First-principles data

zinc blende gallium monophosphide, Hf$_\text{Ga}$, charge +1, atom: Ga with 4 P at 2.35 to 2.39 Å, 3.9 Å from the defect | HSE06 ΔSCF on r2SCAN geometries (remark: such values missed their lab check, which had only other elements; one k-point can split like atoms by about 0.3 eV) | core-level Ga 2p binding-energy shift (relative to the perfect crystal) 0.35 eV
titanium(III) nitride [Fm$\bar{3}$m, cubic], open step along [11$\bar{2}$] on the Ti-terminated (111) surface, unreconstructed, one layer high, from the vicinal (243) surface with terraces 8.9 Å wide, second lowest-energy edge termination in PBEsol at midway chemical potentials, whose least coordinated atom is Ti with 2 neighbours, stoichiometric | DFT-PBEsol (remark: the same calculation in r2SCAN+rVV10 missed its lab check; the unreconstructed terrace may be unstable against steps) | step formation energy per period 679 meV | step formation energy per length 131.7 meV/Å
clean TiC(100) surface with an adsorbed Re_3 cluster, lowest form found, unreacted with the surface | RPBE (remark: the same calculation in r2SCAN+rVV10 missed its lab check) | binding energy per atom against isolated adatoms (positive if bound) 0.73 eV | energy to detach one atom as an isolated adatom 1.41 eV | energy per atom relative to the bulk metal 2.33 eV | binding energy per atom against free atoms (positive if bound) 4.71 eV
a Si dangling bond (backed by three O) near the interface of SiO2 on Si(001), 3.1 Å into the amorphous SiO2 from interface 1, total charge 0, reaction: Si-F + H2O → Si-OH + HF | r2SCAN + harmonic transition-state theory (remark: one path at one site in one model; only H's modes are counted; no tunnelling; not checked against measurements) | kinetic isotope effect on the forward rate, hydrogen over deuterium (at 125 °C) 3.9 | kinetic isotope effect on the forward rate, hydrogen over deuterium (at 400 °C) 2.4 | kinetic isotope effect on the reverse rate, hydrogen over deuterium (at 125 °C) 3.0 | kinetic isotope effect on the reverse rate, hydrogen over deuterium (at 400 °C) 2.1
amorphous SiO2 with 4.1 OH per nm², Sb atom (in C2H5OSb; bonded to O, and to 2 O of the surface) of the adsorbed product of the step O-H* + O-Sb(OEt)2* → (O)2Sb(OEt)* + EtOH (earlier: Sb(OEt)3 binds at O-H and loses OEt as EtOH), coverage 0.69 per nm² | r2SCAN on r2SCAN+rVV10 geometries (remark: one small patch, and a learned potential made the glass; the surface is metastable, as it has a lower form; the product may have lower forms; less sure, as electrons probably drifted into a level that the hole pulls down) | Bader charge of Sb (with the core hole, counting its charge) 2.41 e | adsorbate's gain of Bader electrons with the core hole (which overstates the charge transfer) 0.36
ZrO$_2$ with an amorphous structure, reaction Zr-O + HBr → Zr-Br + H-O of one molecule with one Zr-O bond, at one 1.96 Å bond picked for a low transition state, with the attacked Zr bonded to 6 O, and the leaving O to 2 Zr at an angle of 146° to the bond | r2SCAN on r2SCAN+rVV10 geometries (remark: barely checked against measurements; a learned potential made the glass; other bonds change too; probably about 0.2 eV too low, to judge by coupled cluster on molecules; the search is unsure in glasses with a metal) | transition-state energy (relative to the free gas and the empty glass) 1.71 eV
initially bare 4H-SiC(11-20), after adsorbing 1.9 F per nm², 1.07 nm² cell | r2SCAN+rVV10 | number of broken back bonds in the cell 0
In-Ga-Zn oxide (amorphous, 4:1:1 metal atomic ratio), O atom (bonded to 2 In and 1 Ga; 3.97 Å from the defect) at an O vacancy (charge +2; the missing O was bonded to 2 In and 1 Ga; nearest metals In at 2.0 Å, Ga at 2.1 Å, In at 2.7 Å, Zn at 3.1 Å and Ga at 3.1 Å) | HSE06 on r2SCAN geometries (remark: such values missed their lab check; a learned potential made the glass) | quadrupole coupling C_Q of ¹⁷O 4.69 MHz